{"formula": "amorphous In-Ga-Zn oxide (In:Ga:Zn = 3:1:2)", "case": "O atom (bonded to 2 In, 1 Ga and 1 Zn; to 1 In, 1 Ga and 1 Zn without the defect; 3.81 Å from the defect) at interstitial H (charge +1; as a hydroxyl; nearest metals Ga at 2.3 Å, In at 2.7 Å, In at 2.7 Å, In at 2.9 Å and In at 2.9 Å)", "xc": "r²SCAN", "remark": "such values missed their lab check; a learned potential made the glass; includes a lasting rearrangement of the glass", "quadrupole coupling C_Q of ¹⁷O [MHz]": -3.01, "field-gradient asymmetry η": 0.80}
{"formula": "In-Ga-Zn oxide (amorphous, 2:1:2 metal atomic ratio)", "case": "O atom (of a hydroxyl; neighbours Ga at 1.82 Å (which has 4 O), Zn at 1.99 Å (4 O); H at 1.000 Å; 1.0 Å from the defect) at interstitial H (charge -1; as a hydroxyl; nearest metals Ga at 2.3 Å, Zn at 2.4 Å, In at 2.9 Å, Zn at 3.1 Å and In at 3.3 Å)", "xc": "LAK on r²SCAN geometries", "remark": "such values missed their lab check; a learned potential made the glass; the structure isn't a minimum in HSE06; metals trap two of the electrons, and in HSE06 such forms are almost never as stable as charge +1; includes a lasting rearrangement of the glass", "quadrupole coupling C_Q of ¹⁷O [MHz]": 6.26, "field-gradient asymmetry η": 0.54}